Computed values

| Crystal | Space group | Case | Method | Theoretical direct gap E<sub>g</sub>,dir [eV] |
|---|---|---|---|---|
| Ga5AlP6 | P3m1 | +4.5% shear strain between [0001] and [1-100] | HSE06@PBE | 2.436 |